First-principles data

HSE06 hybrid DFT gives L12 GaFe3 ((001) biaxial strain, ε∥ = +2%, ε⊥ = 0) a lowest optical phonon at the zone centre (negative if imaginary) of 174.5 cm⁻¹.
r2SCAN meta-GGA predicts that intermetallic Ta5Ru (Cmmm, #65) (+1.5% axial strain in the [100] direction) has a theoretical band gap of 0.00 eV.
DFT (PBEsol) gives Mg4S2SeTe (Amm2) a hole mass (harmonic mean over directions) of 0.499 m_e, a shear modulus (Hill average) of 15.15 GPa, a Young's modulus (Hill average) of 41.13 GPa, a Poisson's ratio (Hill average) of 0.358 and a longitudinal speed of sound in a polycrystal of 4.812 km/s.
rVV10 predicts that Mg2GeZnO4 (Pmm2, #25) (using the Mg2SnZnO4 cell parameters) (remark: without LO-TO splitting) has a highest zone-center phonon frequency of 543 cm-1.
DFT (PBEsol) gives K2AgAuH6 (I4/mmm) a bulk modulus of 21 GPa.
PET-MAD-S 1.6 (machine-learned potential) predicts that intermetallic WGa (Cmcm, #63) has a volume of 14.9 Å³/atom.
HSE06 hybrid DFT gives Zn4BeSe2Te3 (Cm, #8) (at p = 1 GPa) a theoretical band gap of 2.16 eV.
HSEsol gives TaW2Mo (Imm2) a volume of 15.9 Å³/atom.
HSE06 hybrid DFT gives MgZn3Zr4Rh4 (I4mm) (-2.4% uniaxial strain along [001]) a density of states within about 0.4 eV of the Fermi level of 0.443 states/eV per atom, an energy relative to the unstrained cell of 3.922 meV/atom and a uniaxial stress, positive in tension of -3.370 GPa.
SevenNet-l3i5 (machine-learned potential) gives lead mercury telluride (Pb3HgTe4) (Pm, #6) (remark: doubtful: it relaxed to a cell whose proportions differ from the given one's by over 8%) a volume of 44.1 Å³/atom.
PET-OMAD-S (machine-learned potential) gives ordered W0.5Mo0.5Pt (Pmmm, #47) a bulk modulus of 295 GPa.
r2SCAN+D4 gives lanthanum indium fluoride (LaInF6) (Fm-3m, #225) a volume of 21.3 Å³/atom.
DFT (PBEsol) predicts that intermetallic Zr3Ti3AgIn (R3, #146) has a formation energy of -0.12 eV/atom.
rVV10 gives AlGa3Se2S2 (Pm) a bulk modulus of 33 GPa.
HSE06 hybrid DFT gives lithium gold hydride (LiAuH2) (R-3m, #166) (+3% axial strain in the [0001] direction) a theoretical smallest direct gap of 1.079 eV.
r2SCAN meta-GGA gives Sr2SeH2 (I4/mmm, #139) a formation energy of -1.30 eV/atom.
r2SCANh predicts that CuSrTeF (P4/nmm, #129) (-2.4% axial strain in the [100] direction) has a theoretical band gap of 2.46 eV.
HSE06 hybrid DFT predicts that Al2CaB2O7 (R32, #155) has a theoretical band gap of 6.50 eV.
DFT (PBEsol) gives ScHfN2 (P63/mmc) (remark: without LO-TO splitting) a highest zone-center phonon frequency of 622 cm-1.
HSE06 hybrid DFT gives intermetallic TaAgAl (Imma, #74) a volume of 16.3 Å³/atom.
HSE06 hybrid DFT gives GdIr2Ga2 (I4/mmm) (-2% uniaxial strain along [001]) a net magnetic moment of 1.44 μB/atom.
DFT (PBEsol) gives yttrium scandium aluminum nitride (Y3Sc2AlN6) (P3m1, #156) a lowest optical phonon at the zone centre (negative if imaginary) of 87.59 cm⁻¹.
DFT (PBEsol) predicts that tantalum niobium antimonide (Ta2NbSb) (Ama2, #40) has a density of states within about 0.2 eV of the Fermi level of 0.456 states/eV per atom, a shear modulus (Hill average) of 91.33 GPa, a Young's modulus (Hill average) of 237.3 GPa, a Poisson's ratio (Hill average) of 0.299, a longitudinal speed of sound in a polycrystal of 4.894 km/s and a transverse speed of sound in a polycrystal of 2.619 km/s.
PET-OMat-S (machine-learned potential) predicts that ordered Sn0.5Ge0.5Te2 (P-42c, #112) (remark: without LO-TO splitting) has a highest zone-center phonon frequency of 238 cm-1.